Crystal  Symmetry  Case  Method  Remark  Maximum site-projected spin moment [Bohr magnetons]  lab value
CuIrF₈  Imm2, no. 44  -  PBE  -  1.185  -
HfFe₂PbO₆  R32, no. 155  -  r2SCAN  not the ground state  4.132  -
NiW3  Fm-3m  on the lattice of TaW3  PBE  -  0.000  -
layered perovskite potassium tetrafluoromanganate(II)  -  +1.5% [110] uniaxial strain, lateral dimensions fixed  PBEsol+U  -  4.632  unstrained K2MnF4 (K2NiF4 type, I4/mmm): ordered moment 4.54 μB (single crystal, for Mn, 4.2 K, neutron scattering)
V₂NaO₅  Pmmn, no. 59  Pmmn before relaxation  r2SCAN+rVV10  -  0.579  -
BiMn₂Br  P3m1, no. 156  in the Mn₂BiCl lattice  PBE+U  -  4.499  -
ordered MnSe₀.₅Te₀.₅  P2/m, no. 10  ε_[001] = -3%, uniaxial  PBEsol+U  -  4.526  -
CuNiMnO4  Cmcm  -  PBE+U  -  3.150  -